DFT results

* K3TiCl6 [P21/c]: r2SCAN+U+rVV10 shifted to the HSE06 gap n(0) 1.70, high-frequency dielectric constant ε∞ 2.89, refractive index n (λ = 589 nm) 1.73, optical birefringence (λ → ∞) 0.029, optical birefringence at 589 nm 0.035, constringence 31
* triclinic Co1 O3 Zn1 [P-1, no. 2]: r2SCAN+U bandgap pressure coefficient αP -11.4 meV/GPa, calculated volume deformation potential of the band gap aV 2.14 eV, calculated aV (lowest direct gap) 2.25 eV, volume scaling exponent of the magnetic moment 1.00, B 188 GPa